Zr2Ta3Si4 (P21/c), (010) surface, 10.2 Å film
functional: HSE06
density of states within about 0.2 eV of the Fermi level: 0.335 states/eV per atom

monoclinic MnFe3B4 (Pc)
functional: PBEsol
mean distance from Mn to its 7 nearest neighbours: 2.141 Å
mean distance from Fe to its 7 nearest neighbours: 2.134 Å

tetragonal Ba2CuO2F2 (I4/mmm), neutral vacancy on the Cu sublattice, vs. pure elements, 35 atoms/cell
functional: PBEsol
defect formation energy: 1.13 eV

tetragonal CoNiMn2 (P4/mmm)
functional: PBEsol
density of states within about 0.4 eV of the Fermi level: 0.817 states/eV per atom
spin polarisation near the Fermi level: 33.32 %
largest spin moment on one atom: 3.184 μB